Calculated properties

Formula  Case  Method  Remark  Result
Si(111) with one H on each top Si atom  etch step (*Si)SiF3 + H2O2(g) → *Si(OH) + SiF3(OH)(g) (H2O2 breaking the last Si-Si back bond; once the site has reacted with 2 HF), simulation cell with a 1.15 nm² cross-section parallel to the surface  RPBE//r²SCAN+rVV10  not checked against measurements  adsorption energy before reaction (negative if bound) 0.08 eV; reaction energy (from the separated reactants to the separated products) -5.05 eV; reaction energy (from the separated reactants to the adsorbed products, before desorption) -4.96 eV; desorption energy of the gaseous product -0.09 eV
α-quartz SiO2(0001) with 9.7 geminal silanols per nm²  etch step (*O)2SiF2 + PF5(g) → (*O)SiF3 + *OPF4 (PF5 breaking the Si-O back bond), 1.44 nm² cell  rev-vdW-DF2//r²SCAN+rVV10  not checked against measurements  adsorption energy before reaction (negative if bound) -0.36 eV; reaction energy (from the separated reactants to the product) 2.21 eV; reaction energy (from the separated reactants to the product, at the best site found) 2.16 eV